Simulation summary

* the reaction CH3CH2C(O)CHCHCHCH* → CH3CHC(O)CHCHCHCH* + H* on Ni(111): harmonic transition-state theory on RPBE//rev-vdW-DF2 log10(k_f/s⁻¹) at 200 °C 8.0, log10(k_f/s⁻¹) at 300 °C 8.8, log10(k_f/s⁻¹) at 400 °C 9.4
* single-silanol-terminated (101) surface of α-cristobalite SiO2 with a hydroxyl density of 4.9 nm⁻², etch step (*O)2(*S)SiF + H2O(g) → (*O)2SiF(OH) + *SH (H2O breaking the Si-S back bond; S in place of one of the site's O neighbours), periodic slab with a lateral area of 1.63 nm²: HSE06-D3(BJ)//r2SCAN+rVV10 with a CCSD(T) cluster correction (remark: r2SCAN+rVV10 missed its lab check on barriers) forward barrier from the adsorbed state 1.92 eV, transition state energy E_TS referenced to the free reactants 1.34 eV, reverse activation energy 0.99 eV
* aluminum [Fm-3m, no. 225], one fluorine atom captured by a single vacancy: DFT-r2SCAN (remark: not checked against measurements) log₁₀(N_vac/N_host) for a trapped F fraction of 0.5 at T = 100 °C -15.0, log₁₀(N_vac/N_host) for a trapped F fraction of 0.5 at T = 400 °C -8.5, log₁₀(N_vac/N_host) for a trapped F fraction of 0.5 at T = 800 °C -5.5
* sapphire (aluminum oxide), Ga_Al defect, charge -1, spin 1/2, about C3 symmetry, nucleus: Al with 6 O at 1.85 to 1.99 Å, 4.92 Å from the atom with the most spin, mean of 3 alike: DFT-HSE06 (remark: this charge is never the stable one) e²qQ/h of ²⁷Al 2.25 MHz, asymmetry parameter of the electric-field-gradient (EFG) tensor 0.44, net unpaired spin inside the atomic Voronoi polyhedron 0.001 electrons, s-orbital spin population in the atom's PAW sphere 0.001 electrons
* tetragonal (P4mm) PbTiO3(001) sandwiched between short-circuited Pt(001) electrodes, 25 cation planes thick, ending in PbO, fcc Pt strained to fit the film, abrupt single-domain model: PBEsol on r2SCAN+rVV10 geometries (remark: not checked against measurements) electric field in the film perpendicular to the interfaces (positive in the polarisation direction) -0.6 MV/cm
* gas-phase reaction MoH2Cp2 + Si(OH)(NH2)3 → MoH(OSi(NH2)3)Cp2 + H2, second reactant: a molecular model of a silanol on nitride; surface modeled: silicon nitride: transition-state theory with Eckart tunneling on ωB97M-V//ωB97X-D3(BJ) (remark: not checked against measurements) log10(k_∞/k_coll) at 100 °C -33.3, log10(k_∞/k_coll) at 200 °C -27.6, log10(k_∞/k_coll) at 300 °C -23.9, log10(k_∞/k_coll) at 400 °C -21.2
* initially clean MgO(100) with 8.5 adsorbed HBr molecules per nm², lateral cell area of 1.41 nm²: r2SCAN+rVV10 (remark: a rebuilt layer, which a real surface needn't reach) mean Bader charge before modification of surface Mg bonded to 1 Br of the added atoms 1.74 e, average Bader charge on surface Mg atoms with 1 added Br, after surface modification 1.75 e, initial mean bond distance to back-bonded O neighbors, intact bonds, for surface Mg that takes up 1 added Br 2.095 Å, mean Mg–O back-bond length after modification, intact back bonds of surface Mg bonded to 1 added Br 2.101 Å
* adlayer of hfac on Ru(0001), 1.59 nm² cell, hfac: hexafluoroacetylacetonate: rev-vdW-DF2 (remark: a forced packing, past saturation) surface work function at 3.8 adsorbates/nm² 6.17 eV, adsorbate Bader charge, averaged over the adlayer, at 3.8 adsorbates/nm² -0.77 e, surface work function at 4.4 adsorbates/nm² 6.84 eV, adsorbate Bader charge, averaged over the adlayer, at 4.4 adsorbates/nm² -0.65 e
* monoclinic hafnia, Fe_Hf defect, charge -2, spin 2, about C1 symmetry, nucleus: O with 2 Hf at 1.96 to 2.05 Å and 1 Fe at 2.09 Å, 2.09 Å from the atom with the most spin: r2SCAN on HSE06 geometries ¹⁷O NQCC 0.44 MHz, net unpaired spin inside the atomic Voronoi polyhedron 0.047 electrons
* Al- and F-doped o-ZrO2 (Pca2₁), Al on 3.12% of cation sites and F on 1.56% of anion sites, fully relaxed Zr31AlO63F supercell, one special quasi-random structure: DFT-PBEsol (remark: not checked against measurements) average high-frequency dielectric constant ε_∞ 5.42
* BC/Al3Sc(111) with mixed Al/Sc termination: r2SCAN+rVV10//rev-vdW-DF2 (remark: the same calculation in rev-vdW-DF2 missed its lab check) formation energy taking BH3(g), CH4(g) and H2(g) as reference states 0.73 eV
* aqueous conversion of [Fe(C3H4N2)(OH)(H2O)4]⁺ (octahedral, quintet, ligand bound by 1 ring N, protonated at ring N) to [Fe(C3H4N2)(OH)(H2O)2]⁺ (tetrahedral, quintet, ligand bound by 1 ring N, protonated at ring N), balanced by liquid water; ligand, in any protonation state: imidazole: PBE0-D3(BJ)/SMD//B3LYP-D4 with no outer waters (remark: not checked against measurements) standard Gibbs energy change at 25 °C -6.6 kJ/mol